Calculations on the etch step SF6(g) → 3 F (each on 1 Si) + SF3 (on 1 Si) (SF6 breaking its S-F bond) on clean p(2×2)-reconstructed Si(100) surface with buckled dimers (1.18 nm² cell) with transition-state theory on rev-vdW-DF2//r2SCAN+rVV10 (remark: not checked against measurements) yield a lg(r/s⁻¹) per free surface site at 25 °C, starting from the gas at a pressure of 1 Torr of 2.8, a lg(r/s⁻¹) per free surface site at 250 °C, starting from the gas at a pressure of 1 Torr of 3.0, a lg(r/s⁻¹) per free surface site at 600 °C, starting from the gas at a pressure of 1 Torr of 3.3, a log10 of the rate constant (s⁻¹) from the adsorbed state at 25 °C of 9.9 and a log10 of the rate constant (s⁻¹) from the adsorbed state at 250 °C of 11.2.